When Pb3LaTiNb3O14 in P1, triclinic is calculated with r2SCAN with independent particles and HSE06's gap, at 589 nm, the birefringence at 589 nm (if below the direct band gap) is 0.132 and the refractive index at 589 nm (for photon energies below the direct gap) is 2.51.